DFT results

Experimentally, Ca2Si5N8 (Cc) has an optical gap of 4.44 eV (monoclinic). Within HSE06 hybrid DFT, Ca₂Si₅N₈ (Cc) is found to have a computed E_g (direct) of 4.88 eV and a computed band gap in the presence of spin-orbit coupling of 4.67 eV.